Calculated properties

When the Co4HfZrSi4 (010) surface (C2/m) (d_slab = 3.7 Å) is calculated with WC, the E_vac − EF is 4.54 eV.
When the PdNiSi2 (100) surface (Pmn21) (d_slab = 5.1 Å) is calculated with DFT-PBEsol, the E_vac − EF is 4.57 eV.